DFT results

Task: estimate the r2SCAN meta-GGA result for Ni<sub>3</sub>ScB<sub>2</sub> in Imma.
Answer: mean Bader charge (Sc) 1.62 e, mean Bader charge (Ni) -0.28 e and mean Bader charge (B) -0.40 e

Task: estimate the r2SCAN meta-GGA result for TlZnScF6 in Imma.
Answer: mean Bader charge (Tl) 0.90 e, mean Bader charge (Zn) 1.54 e, mean Bader charge (Sc) 2.25 e and mean Bader charge (F) -0.78 e